Computed values

tungsten substituting for gallium near the interface of amorphous SiO2 on amorphous InGaZnO4, model 2, within non-crystalline InGaZnO4, 1.8 Å from interface no. 1 / r²SCAN (remark: one site in one model; shallow levels aren't counted; includes a wider rearrangement of the stack) / charge state stable throughout the band gap of amorphous InGaZnO4 3 e